Q: What does r²SCAN+rVV10//rev-vdW-DF2 give for the reaction Ru(cod)(CO)3(g) + 19 N2O(g) → Ru(s) + 11 CO2(g) + 6 H2(g) + 19 N2(g) (cod: 1,5-cyclooctadiene) (remark: this method missed its lab check, putting depositions too far uphill)?
A: The reaction energy (electronic) is -45.13 eV, the free energy of reaction, ΔGr, at 200 °C and a partial pressure of 1 bar for each gas is -57.72 eV, the free energy of reaction, ΔGr, at 300 °C and a partial pressure of 1 bar for each gas is -59.94 eV and the free energy of reaction, ΔGr, at 400 °C and a partial pressure of 1 bar for each gas is -62.20 eV.

Task: estimate the optB88-vdW//rev-vdW-DF2 result for the overall reaction MoI₄(g) + (4/3) SiH₃CH₃(g) = Mo(s) + (4/3) SiI₃CH₃(g) + 2 H₂(g) (remark: this method missed its lab check, putting depositions too far uphill).
Answer: reaction energy (electronic) -1.73 eV, free energy of reaction, ΔGr, at 200 °C and a partial pressure of 1 bar for each gas -2.10 eV, free energy of reaction, ΔGr, at 300 °C and a partial pressure of 1 bar for each gas -2.17 eV and free energy of reaction, ΔGr, at 400 °C and a partial pressure of 1 bar for each gas -2.24 eV